Computed values

[PET-OMat-S (machine-learned potential)] LaTi₂Zn₉ [No. 166]: isotropic shear modulus μ (Hill approximation) = 54.59 GPa, E_Hill = 134.0 GPa, elastic stiffness coefficient c11 = 151.7 GPa, elastic stiffness coefficient c12 = 47.18 GPa, elastic stiffness coefficient c13 = 47.98 GPa, elastic stiffness coefficient c33 = 146.1 GPa
[PET-OMAD-S (machine-learned potential)] CdZnPbGeAs₄ [No. 82]: isotropic shear modulus μ (Hill approximation) = 23.88 GPa, E_Hill = 62.58 GPa, elastic stiffness coefficient c11 = 74.96 GPa, elastic stiffness coefficient c12 = 45.46 GPa, elastic stiffness coefficient c13 = 43.77 GPa, elastic stiffness coefficient c33 = 78.71 GPa
[PET-OMat-S (machine-learned potential)] Hf₂ZrC₂N [No. 164]: isotropic shear modulus μ (Hill approximation) = 167.6 GPa, E_Hill = 406.7 GPa, elastic stiffness coefficient c11 = 461.3 GPa, elastic stiffness coefficient c12 = 125.5 GPa, elastic stiffness coefficient c13 = 127.7 GPa, elastic stiffness coefficient c33 = 443.5 GPa
[MACE-MPA-0 (machine-learned potential)] ordered LaSe₀.₅S₁.₅ [No. 7]: isotropic shear modulus μ (Hill approximation) = 36.32 GPa, E_Hill = 93.30 GPa, maximum zone-centre vibrational frequency of the computational cell = 292.2 1/cm, enthalpy of mixing ΔH_mix from the P21/c end members LaSe₂ and LaS₂ = -0.691 meV/atom, Poisson's ratio ν_H in the Hill approximation = 0.284, longitudinal wave speed c_L in a polycrystal = 4.788 km s⁻¹
[MACE-MPA-0 (machine-learned potential)] Mn₂CoPtNi₈ [No. 10]: isotropic shear modulus μ (Hill approximation) = 92.17 GPa, E_Hill = 238.3 GPa, Poisson's ratio ν_H in the Hill approximation = 0.293
[r2SCAN] CdZnGe2As4 [I-4]: isotropic shear modulus μ (Hill approximation) = 36.66 GPa, E_Hill = 92.61 GPa, elastic stiffness coefficient c11 = 99.67 GPa, elastic stiffness coefficient c12 = 47.47 GPa, elastic stiffness coefficient c13 = 49.36 GPa, elastic stiffness coefficient c33 = 94.95 GPa
[MACE-MPA-0 (machine-learned potential)] Sc3PtNi2 [P4/mmm]: isotropic shear modulus μ (Hill approximation) = 44.00 GPa, E_Hill = 117.1 GPa, elastic stiffness coefficient c11 = 169.4 GPa, elastic stiffness coefficient c12 = 83.76 GPa, elastic stiffness coefficient c13 = 87.89 GPa, elastic stiffness coefficient c33 = 179.8 GPa
[SevenNet-0 (machine-learned potential)] Au₂Ag₂SnBi [No. 107]: isotropic shear modulus μ (Hill approximation) = 7.95 GPa, E_Hill = 22.97 GPa, elastic stiffness coefficient c11 = 83.03 GPa, elastic stiffness coefficient c12 = 66.85 GPa, elastic stiffness coefficient c13 = 61.84 GPa, elastic stiffness coefficient c33 = 81.26 GPa
[PET-MAD-S 1.6 (machine-learned potential)] SrSn₅ [No. 71]: isotropic shear modulus μ (Hill approximation) = 20.02 GPa, E_Hill = 51.31 GPa, Poisson's ratio ν_H in the Hill approximation = 0.282, longitudinal wave speed c_L in a polycrystal = 3.209 km s⁻¹, polycrystalline shear wave velocity = 1.770 km s⁻¹, elastic Debye temperature θ_D = 190.1 K
[PET-MAD-S 1.6+D3(BJ) (machine-learned potential)] ordered InTe₀.₅S₀.₅ [No. 160]: isotropic shear modulus μ (Hill approximation) = 14.32 GPa, E_Hill = 36.77 GPa, elastic stiffness coefficient c11 = 62.10 GPa, elastic stiffness coefficient c12 = 22.38 GPa, elastic stiffness coefficient c13 = 14.31 GPa, elastic stiffness coefficient c33 = 38.52 GPa
[PET-OMat-S (machine-learned potential)] Ti₆Mo₂Al₃Co [No. 65]: isotropic shear modulus μ (Hill approximation) = 60.46 GPa, E_Hill = 156.9 GPa, maximum zone-centre vibrational frequency of the computational cell = 328.4 1/cm, enthalpy of mixing ΔH_mix from the Cmmm end members Ti₃MoAl₂ and Ti₃MoCo₂ = 8.176 meV/atom, Poisson's ratio ν_H in the Hill approximation = 0.297, longitudinal wave speed c_L in a polycrystal = 6.187 km s⁻¹
[PET-MAD-S 1.6 (machine-learned potential)] ordered BaSi₀.₇₅Ge₂.₂₅ [No. 8]: isotropic shear modulus μ (Hill approximation) = 17.02 GPa, E_Hill = 41.50 GPa, maximum zone-centre vibrational frequency of the computational cell = 332.0 1/cm, Poisson's ratio ν_H in the Hill approximation = 0.219, longitudinal wave speed c_L in a polycrystal = 2.963 km s⁻¹, polycrystalline shear wave velocity = 1.777 km s⁻¹